DFT results

r²SCAN with HSE06 band edges predicts that a N vacancy in Mg3BN3 (P6_3/mmc, No. 194) (on the 2c lattice site with fractional coordinates 1/3, 2/3, 0.25) (remark: further charges may be stable) has a (1+/2+) double donor level above the valence band of 0.35 eV, a (1+/2+) double donor level below the conduction band of 2.18 eV and a (0/1+) donor level below the conduction band of 0.07 eV. HSE gives interstitial Ti in Ca3Ti2O7 (Cmc21) a (3+/4+) transition level above the valence band of 4.01 eV and a (3+/4+) transition level below the conduction band of 0.05 eV. r²SCAN with HSE06 band edges gives Al vacancy in GaAl3O6 (P-1) (site 2i at 0.32 0.08 0.68) a (3-/2-) triple acceptor level above the valence band of 2.92 eV and a (3-/2-) triple acceptor level below the conduction band of 2.84 eV. HSE gives a Cr-on-Mg substitution in BaMg5Bi4 (P-3m1, No. 164) (Wyckoff position 2d (1/3, 2/3, 0.2)) a (1-/0) acceptor level above the valence band of 0.19 eV and a (1-/0) acceptor level below the conduction band of 0.40 eV. HSE predicts that a F-on-Te substitution in Cu2InAlTe4 (I-4, No. 82) (remark: further charges may be stable) has a (1-/1+) transition level above the valence band of 0.62 eV and a (1-/1+) transition level below the conduction band of 0.93 eV. HSE gives a pair made of a S vacancy and a Cl-on-S substitution in 2H-MoS2 (P6_3/mmc, No. 194) a (1-/0) acceptor level above the valence band of 0.89 eV and a (1-/0) acceptor level below the conduction band of 0.55 eV. r²SCAN with HSE06 band edges gives Si on B's site in cubic BAs (F-43m) (remark: further charges may be stable) a (0/1+) donor level above the valence band of 1.79 eV and a (0/1+) donor level below the conduction band of 0.04 eV. r²SCAN with HSE06 band edges gives interstitial H in AgBS2 (R3c, No. 161) a (1-/1+) transition level above the valence band of 1.18 eV and a (1-/1+) transition level below the conduction band of 1.85 eV. HSE predicts that a Cr-on-Si substitution in gamma-Si3N4 (Fd-3m, No. 227) (site at 0.12 0.12 0.12, multiplicity 8, Wyckoff letter a) has a (2-/1-) double acceptor level above the valence band of 4.09 eV and a (2-/1-) double acceptor level below the conduction band of 0.66 eV. r²SCAN with HSE06 band edges gives an Al interstitial in Sr3Al2P4 (C2/c, No. 15) a (1-/0) acceptor level above the valence band of 1.92 eV and a (1-/0) acceptor level below the conduction band of 0.06 eV. HSE gives C on Al's site next to Hf on Al's site in alpha-Al2O3 (R-3c) (remark: C_Al–Hf_Al(-3) has rearranged away from the named sites; the host may rearrange around C_Al–Hf_Al(-3); C_Al–Hf_Al(-4) can rearrange into a lower defect; C_Al–Hf_Al(-4) has rearranged away from the named sites; the host may rearrange around C_Al–Hf_Al(-4); C_Al–Hf_Al(-4) may not be converged) a (4-/3-) transition level above the valence band of 6.38 eV and a (4-/3-) transition level below the conduction band of 1.72 eV. r²SCAN with HSE06 band edges predicts that a Pr-on-Sr substitution in Sr2In2O5 (C2/m, No. 12) (remark: 4f levels left out) has a (0/1+) donor level above the valence band of 3.01 eV and a (0/1+) donor level below the conduction band of 0.02 eV. DD-RSH-CAM gives an O interstitial in Pb2B2O5 (P1, No. 1) a (1-/0) acceptor level above the valence band of 2.38 eV, a (1-/0) acceptor level below the conduction band of 2.33 eV, a (2-/1-) double acceptor level above the valence band of 2.58 eV and a (2-/1-) double acceptor level below the conduction band of 2.13 eV. r²SCAN+rVV10 with HSE06 band edges predicts that a Hg vacancy in HgZn2Se3 (Cc, No. 9) has a (0/2+) transition level above the valence band of 0.17 eV, a (0/2+) transition level below the conduction band of 1.26 eV, a (2-/0) transition level above the valence band of 0.35 eV and a (2-/0) transition level below the conduction band of 1.08 eV. r²SCAN+rVV10 with HSE06 band edges predicts that Al on Si's site in Ag2CdSiSe3S (Cm) has a (1-/0) acceptor level above the valence band of 0.11 eV and a (1-/0) acceptor level below the conduction band of 1.41 eV. r²SCAN gives a pair made of interstitial F and a Zr-on-Si substitution in alpha-quartz SiO2 (remark: Zr_Si–F_i can rearrange into a lower defect) a (1-/0) acceptor level above the valence band of 1.20 eV.